PBEsol predicts that Rb2CdICl3 (space group Immm) has a formation energy from the elements of -1.5 eV per atom.
optB88-vdW predicts that L11 NiCu (space group R-3m) (remark: doubtful: it includes the strain energy of another functional's geometry) has a formation energy from the elements of 0.0 eV per atom.
rSCAN gives a 2D sheet of ε-InSe (1 layer) (remark: doubtful: it includes the strain energy of another functional's geometry) a formation energy from the elements of -0.7 eV per atom.
PBEsol predicts that monoclinic Ge₄S₂SeTe (space group Pm, No. 6) (remark: doubtful: it includes the strain energy of another functional's geometry) has a formation energy from the elements of -0.2 eV per atom.